Ru_i in amorphous Ta40W35Si25, inserted into the largest voids, then relaxed, average over sites by DFT-r2SCAN (remark: not checked against measurements; a learned potential made the glass; the glass settled further at some sites) → incorporation energy with respect to bulk Ru -0.07 eV
melt-quenched amorphous InGaZnO4 (quench rate 270 K/ps), O atom (bonded to 2 In and 1 Ga; 3.79 Å from the defect) at interstitial H (charge -1; as a hydroxyl; nearest metals Zn at 2.6 Å, In at 2.7 Å, In at 2.7 Å, In at 2.7 Å and In at 2.9 Å) by HSE06 on r2SCAN geometries (remark: such values missed their lab check; a learned potential made the glass; it may ionize in a larger cell; metals trap two of the electrons, and in HSE06 such forms are almost never as stable as charge +1) → ¹⁷O QCC (C_Q) 4.81 MHz